{"formula": "Bi2Hf3Ta3", "sg": "R32", "xc": "r²SCAN", "formation energy per atom [eV atom⁻¹]": 0.1}
{"formula": "CoAlB", "sg": "I4/mmm", "xc": "r²SCAN", "formation energy per atom [eV atom⁻¹]": -0.1}
{"formula": "At6CdFr2Sr", "sg": "P21/c", "xc": "r2SCAN+rVV10", "formation energy per atom [eV atom⁻¹]": -1.3}
{"formula": "CuO5SbZr", "sg": "P21/c", "xc": "r2SCAN+rVV10", "formation energy per atom [eV atom⁻¹]": -2.1}
{"formula": "BaZrSnO5", "sg": "Imm2", "xc": "r²SCAN", "formation energy per atom [eV atom⁻¹]": -2.9}
{"formula": "O4TaW", "sg": "Pmn21", "xc": "r2SCAN+U", "formation energy per atom [eV atom⁻¹]": -2.5}
{"formula": "CMg", "sg": "P21/m", "xc": "r2SCAN+rVV10", "formation energy per atom [eV atom⁻¹]": 0.1}
{"formula": "InNb6Se5Te3", "sg": "P-6", "xc": "r²SCAN", "formation energy per atom [eV atom⁻¹]": -0.8}